r²SCAN gives a (100)-oriented AsO5Ta surface in Pnma, No. 62 a surface energy σ of 1.11 J/m2.